Simulation summary

- Tl4H2SeSBr2 [Pm]: HSE06 hybrid DFT (remark: doubtful: it includes the strain energy of another functional's geometry) energy relative to the composition-weighted average of Tl2HSBr and Tl2HSeBr in their P21/m forms 1.209 meV per atom